| compound | system | method | remark | electromechanical coupling coefficient k_t² [%] |
|---|---|---|---|---|
| B and La co-doped wurtzite AlN (8.33% and 8.33% of cation sites, respectively) | zero pressure, one Al40B4La4N48 SQS | LDA | the same calculation in r2SCAN+rVV10 missed its lab check | 8.8 |
| wurtzite ZnO with Ti on 2.08% of the cation sites and compensating vacancies on 2.08% of the cation sites | stress-free, one quasi-random Zn46TiO48 cell | r²SCAN | not checked against measurements | 7.7 |